{"formula": "GaN", "case": "vacancy-Sn pair (Vac(Ga)–Sn(Ga)), charge 0, spin 1, about Cs symmetry, nucleus: N with 3 Ga at 1.92 to 1.93 Å, with the most spin, mean of 2 alike", "xc": "PBEsol on HSE06 geometries", "isotropic ¹⁴N hyperfine coupling a [MHz]": 12.3, "axial ¹⁴N hyperfine coupling b (A∥ = a + 2b) [MHz]": 15.2, "quadrupole coupling eQVzz/h of ¹⁴N [MHz]": 2.65, "net spin on the atom (in its Voronoi cell) [electrons]": 0.677}
{"formula": "BN", "sg": "F-43m", "case": "C on B's site next to a vacancy of B, charge -1, spin 1/2, about Cs symmetry, nucleus: N with 4 B at 1.56 to 1.59 Å, 2.44 Å from the atom with the most spin, mean of 2 alike", "xc": "PBEsol on HSE06 geometries", "isotropic ¹⁴N hyperfine coupling a [MHz]": 5.97, "axial ¹⁴N hyperfine coupling b (A∥ = a + 2b) [MHz]": 2.15, "quadrupole coupling eQVzz/h of ¹⁴N [MHz]": 0.04, "net spin on the atom (in its Voronoi cell) [electrons]": 0.035}
{"formula": "beta-Si₃N₄", "case": "substitutional Nb on the Si site (Nb(Si)), charge -1, spin 1, about Cs symmetry, nucleus: N with 2 Si at 1.69 Å and 1 Nb at 2.13 Å, 2.13 Å from the atom with the most spin", "xc": "r²SCAN on HSE06 geometries", "remark": "in a test radical the isotropic part was over 25% off the all-electron value", "isotropic ¹⁴N hyperfine coupling a [MHz]": -1.71, "axial ¹⁴N hyperfine coupling b (A∥ = a + 2b) [MHz]": -0.29}
{"formula": "AlN", "case": "substitutional Pt on the Al site (Pt(Al)), charge -1, spin 1, about Cs symmetry, nucleus: N with 3 Al at 1.82 to 1.85 Å and 1 Pt at 2.17 Å, 2.17 Å from the atom with the most spin, mean of 2 alike", "xc": "PBEsol on HSE06 geometries", "isotropic ¹⁴N hyperfine coupling a [MHz]": 6.76, "axial ¹⁴N hyperfine coupling b (A∥ = a + 2b) [MHz]": 3.85, "quadrupole coupling eQVzz/h of ¹⁴N [MHz]": 2.21, "net spin on the atom (in its Voronoi cell) [electrons]": 0.185}